Simulation summary

1. Li4CuGa2 (R-3m): r²SCAN cell volume per atom 14.2 Å3/atom
2. Ga$_{2}$TlI$_{3}$ (P2$_{1}$/m, no. 11), (10-1) facet: r2SCAN+rVV10 E$_{surf}$ 0.24 J/m^2
3. Ga$_{6}$Cu$_{6}$Zr (Immm, no. 71): r²SCAN shear modulus 73 GPa, modulus of elasticity in tension 185 GPa
4. Tl2BaSnTe4 (I-42m): r2SCAN+rVV10 formation energy from the elements -0.77 eV per atom
5. AlLi$_{2}$BS$_{4}$ (I-4, no. 82), temperature: 300, mass of: B, mass: 27.0: Boltzmann equation in r2SCAN, with B's mass set to 27 relative coherence contribution to the lattice thermal conductivity at room temperature (BTE, r2SCAN, one element's mass changed) 1.09 %, four-phonon contribution to the total scattering rate of heat-carrying phonons at room temperature with one element's mass modified (BTE, r2SCAN) 7.1 %, mean free path above which phonons carry half of the heat at room temperature (Boltzmann transport equation, r²SCAN, altered mass for one element) 70.7 nm, a-axis lattice thermal conductivity κ$_{lat}$ at room temperature with mass substitution on one element (r2SCAN, phonon BTE) 13.28 W/(m·K), κ$_{l}$,b (300 K, BTE, r2SCAN, mass substitution on one element) 13.28 W/(m·K), κ$_{L}$ along c at room temperature (r2SCAN BTE, mass of one atomic species changed) 16.03 W/(m·K)
6. Rb2Na2Sn2Sb2BrCl (R3m), (11-20) surface: r²SCAN E$_{surf}$ 0.38 J/m^2
7. PdNiO$_{3}$ (R-3, no. 148), gap: own, wavelength: 496, thickness: 200: r2SCAN+U with independent particles and r2SCAN+U's gap, at long wavelengths static refractive index in the independent-particle approximation 3.25, long-wavelength birefringence in the independent-particle approximation 0.007
8. Mo$_{10}$Si$_{5}$P (I422, no. 97): r²SCAN r2SCAN resistivity of a square wire of width 8 nm at room temperature, including any spin-orbit correction 81.1 μΩ cm, electron Drude lifetime τ$_{D}$ at room temperature from r2SCAN, with spin–orbit correction if any 6.1 fs, Ziman resistivity ρ$_{e}$-ph at T = 77 K (r²SCAN plus SOC correction, if any) 8.23 μΩ cm, plasma frequency ω$_{p}$ (r²SCAN, with any spin-orbit correction) 3.52 eV, r2SCAN phonon-limited temperature coefficient of resistivity α at room temperature with any correction for spin-orbit coupling 0.377 % per K, maximum-to-minimum directional resistivity ratio from r2SCAN with any spin-orbit coupling correction 1.09